Computed values

Nd<sub>2</sub>CuScS<sub>5</sub> in Cmc2<sub>1</sub> was studied in r2SCAN, where its mean Bader charge (Nd) equals 1.95 e, its mean Bader charge (Cu) equals 0.47 e, its mean Bader charge (Sc) equals 1.83 e and its mean Bader charge (S) equals -1.24 e.